In6As5N in P31m, +2.4% biaxial strain in the (0001) plane
functional: GFN1-xTB (tight binding)
average volume per atom: 26.3 Å3/atom

monoclinic S2Si in P21/c, no. 14
functional: r2SCAN+rVV10
calculated Eg (direct): 3.569 eV